Calculated properties

amorphous LaAlO3, reaction La-O + HBr → La-Br + H-O of one molecule with one La-O bond, lowest found in a search over such bonds by rev-vdW-DF2 on r2SCAN+rVV10 geometries (remark: the same calculation in r2SCAN+rVV10 missed its lab check on reaction energies; a learned potential made the glass; the search is unsure in glasses with a metal; the attacked bond doesn't fully break) => reaction energy (from the free gas and the empty glass, negative if favourable) -1.04 eV
amorphous Ga-Zn oxide (Ga:Zn = 1:1), O atom (bonded to 2 Ga and 1 Zn at 1.83 to 2.01 Å), defect-free, quenched sample 7 by LAK on r2SCAN geometries (remark: such values missed their lab check; a learned potential made the glass) => quadrupole coupling C_Q of ¹⁷O 4.59 MHz
4H-SiC (P63mc) with Ti on 1.56% of the Si sites (7.6×10²⁰ cm⁻³), periodic array of neutral dopants, site beside 4 C (quasi-cubic), at the undoped r2SCAN lattice, site symmetry 3m, no spin-orbit coupling by TASK on r2SCAN geometries (remark: not checked against measurements; another form is close in energy, and other methods may prefer it) => number of free carriers per dopant in the host's bands 0.00
gadolinium substituted for hafnium at the head-to-tail 90° domain wall on the (011) plane of Hf0.5Zr0.5O2 (space group Pca2_1), a twin that exchanges b and c, by the operation (a,c,b), cations ordered in planes that alternate along a, charge -1, defect at (0, 0, 0) of the non-polar parent's cell, one defect per 75 Å² of wall, wall moving with oxygen staying in its cation tetrahedron by r2SCAN on r2SCAN+rVV10 geometries (remark: not checked against measurements; the periodic cell distorts the wall's potential step; the wall slides freely from some places; uncorrected for its images' field, which can attract the wall) => highest overall climb for the wall to pass the defect (easier direction) 0.247 eV, highest overall climb for the wall to pass the defect (harder direction) 0.316 eV